DFT results

With r2SCAN with spin-orbit coupling, we obtain for francium oxide (Fr2O) (space group No. 166) an electronic band gap Eg at the r²SCAN+SOC level of 1.07 eV.
With r2SCAN+rVV10, we obtain for a (210)-oriented surface of LiCaAs (lithium calcium arsenide) (space group No. 62) a specific surface energy of 0.92 J/m^2.
With DFT-r2SCAN, we obtain for calcium digermanide (CaGe2) (space group No. 164) a heat of formation of -0.54 eV/atom.
With r2SCAN, for its lowest face, we obtain for the Mg-Ta-Ru compound Mg2TaRu (space group No. 129) a surface energy of 0.72 J/m^2 and a workfunction ϕ of 3.31 eV.